{"formula": "TiCoSn", "sg": "#189", "xc": "PET-OMat-S (machine-learned potential)", "elastic constant C44 [GPa]": 89.98, "Poisson's ratio (Hill average)": 0.323, "longitudinal speed of sound in a polycrystal [km/s]": 5.267, "transverse speed of sound in a polycrystal [km/s]": 2.694, "elastic Debye temperature [K]": 357.2}
{"formula": "Y5Ge2O12", "sg": "C2/m", "case": "-3.6% uniaxial strain along [100]", "xc": "DFT (r2SCAN)", "longest distance from Y to its first shell of neighbours [Å]": 2.389, "mean transverse strain [%]": 1.262}
{"formula": "PbSn5Se6", "sg": "#12", "xc": "PET-OMAD-S (machine-learned potential)", "volume [Å³/atom]": 26.6}
{"formula": "CsRb3Pb2Sn2", "sg": "#6", "xc": "PET-OMAD-S (machine-learned potential)", "shear modulus (Hill average) [GPa]": 8.37, "Young's modulus (Hill average) [GPa]": 20.71, "Poisson's ratio (Hill average)": 0.238, "longitudinal speed of sound in a polycrystal [km/s]": 2.184, "transverse speed of sound in a polycrystal [km/s]": 1.281, "elastic Debye temperature [K]": 121.2}